First-principles data

thortveitite-type Ca2As2O7 by derived from HSE06 and from an estimate of the branch point (r2SCAN) => shifted branch-point energy relative to the valence band maximum 3.817 eV